Computed values

## regular Sn-Al bond near the interface of amorphous Al2O3 on SnO(001), 0.7 Å into the SnO from interface 1
r²SCAN+rVV10 results
remark: one site in one model; shallow levels aren't counted
stable charge across the gap of SnO: 0.00 e